According to r²SCAN, orthorhombic Ti-Pb compound Ti₅Pb [No. 65] (+1% (001) biaxial strain, out-of-plane dimension fixed) has a density of states N(E) averaged over approximately E_F ± 0.2 eV of 1.124 states/eV per atom, a strain energy per atom of 1.841 meV per atom and a ⟨σ_∥⟩ (tension positive) of 2.312 GPa.

At the HSE level, trigonal ScNb₃C₂P₂ [No. 156] (+0.5% [11̄00] uniaxial strain) shows a density of states N(E) averaged over approximately E_F ± 0.2 eV of 0.192 states/eV per atom, a strain energy per atom of 0.275 meV per atom and a uniaxial normal stress (compression negative) of 1.373 GPa.

According to r2SCAN+D3(BJ), TaZr2S2Se4 [P3m1] has a density of states N(E) averaged over approximately E_F ± 0.2 eV of 0.377 states/eV per atom.

According to rMS-RPBEl, orthorhombic Ta-Mo-Pt-Co compound TaMo₃Pt₂Co₂ [No. 42] has a density of states N(E) averaged over approximately E_F ± 0.2 eV of 0.557 states/eV per atom.